Computed values

BiIn2Ni2Pd2Sb [Pm, No. 6] was studied in r2SCAN meta-GGA, where its mean Pd-site bond distance (CN = 8) equals 2.710 Å.